[DFT (PBEsol)] CoCuAl in I4mm: elastic constant C33 = 205.5 GPa, elastic constant C44 = 131.2 GPa, Drude plasma energy (mean over directions) = 4.470 eV, Drude plasma energy (in the basal plane) = 4.288 eV, Drude plasma energy (along c) = 4.812 eV, resistivity times mean free path, ρλ (mean over directions) = 11.83 10⁻¹⁶ Ω m²
[DFT (LDA)] Ta3Re7 in P3m1, #156: density of states within about 0.2 eV of the Fermi level = 0.928 states/eV per atom
[DFT (PBEsol)] BaSrSnTiO6 in Pmmm, #47: longest distance from Sr to its first shell of neighbours = 2.846 Å
[SevenNet-0 (machine-learned potential)] beta-AgBiSe2, under biaxial strain of +2.4% in the (11-20) plane, other dimensions fixed: energy relative to the unstrained cell = 10.62 meV/atom, mean in-plane stress, positive in tension = 2.638 GPa
[PET-OMat-S (machine-learned potential)] GaBP2 in P3m1, #156 (remark: without LO-TO splitting): top optical phonon = 684 cm-1
[DFT (PBE)] Cs2NaBiI6 in Fm-3m, +1.5% biaxial strain in the (111) plane, other dimensions held: energy relative to the unstrained cell = 1.506 meV/atom, mean in-plane stress, positive in tension = 0.339 GPa
[rSCAN] hexagonal ReB2 in P63/mmc, #194: density of states within about 0.2 eV of the Fermi level = 0.200 states/eV per atom
[DFT (PBE)] SrRuO3 in Imma: longest distance from Ru to its first shell of neighbours = 2.006 Å